reaction Mo((CH3)3CN)2Cl2(g) → Mo(s) + 2 CH3C(CH2)CH3(g) + Cl2(g) + H2(g) + N2(g) | CCSD(T) with measured sublimation enthalpies | ΔH_rxn(298 K) 3.42 eV
reaction Rh(hfac)(CO)2(g) + 7 H2O(g) → Rh(s) + CF3CHO(g) + 5 CO2(g) + 11/2 H2(g) + 3 HF(g), hfac: hexafluoroacetylacetonate | ωB97M(2) with measured sublimation enthalpies (remark: the same calculation in ωB97M-V missed its lab check) | ΔH_rxn(298 K) 0.18 eV
reaction Ru(C2H5)Cp(CO)2(g) + 16 N2O(g) → Ru(s) + 9 CO2(g) + 5 H2(g) + 16 N2(g) | ωB97M(2) with measured sublimation enthalpies (remark: the same calculation in ωB97M-V missed its lab check) | ΔH_rxn(298 K) -47.65 eV
reaction Ir(MeCp)(cod)(g) + 75/2 H2O2(g) → Ir(s) + 14 CO2(g) + 47 H2O(g), cod: 1,5-cyclooctadiene | CCSD(T) with measured sublimation enthalpies | ΔH_rxn(298 K) -124.17 eV